Computed values

PtIr9V2 (P4/mmm) | DFT (r2SCAN) | average Bader charge of V 1.41 e | average Bader charge of Ir -0.29 e | average Bader charge of Pt -0.17 e
K2CoCr4O14·2H2O (P-1) | r2SCAN+U | average Bader charge of K 0.91 e | average Bader charge of Co 1.54 e | average Bader charge of Cr 2.19 e | average Bader charge of O -0.92 e | average Bader charge of H 0.63 e